formula, space group, method, remark, calculated band gap [eV]
SnCoBi₂O₆, "R3̄m, no. 166", r2SCAN+U+rVV10, -, 1.91
Co₅SiP₂, "P4/nmm, no. 129", r2SCAN+rVV10, -, 0.00
VCo, Pm-3m, r2SCAN+rVV10, -, 0.00
MoBiO₄, "P1̄, no. 2", r2SCAN+rVV10, without spin-orbit coupling, 0.00
SiTeS, I212121, HSE, -, 1.82
Ta₂O₃, "R3̄, no. 148", r2SCAN+rVV10, -, 0.62
Np₃Si, "I4/mmm, no. 139", r²SCAN, -, 0.00
La2VCo16, R3m, r²SCAN, -, 0.00
Cu₂CSe₃, "P1̄, no. 2", r2SCAN+rVV10, -, 0.00
WSn₄SiO₉, "I4̄, no. 82", HSE, -, 3.39
Mo₂BaTe₄, "P1̄, no. 2", r²SCAN, -, 0.56
CuMn2S3, Ibam, HSE, -, 1.44
CaLu₂N₈O₂₄, "I4̄, no. 82", HSE, -, 5.75
NbCa₃O₅, "P2₁/c, no. 14", r²SCAN, -, 1.25
Sr2CuTaO6, Fm-3m, HSE, -, 2.47
BeBrF, "Pbcm, no. 57", G0W0 with spin-orbit coupling, -, 8.44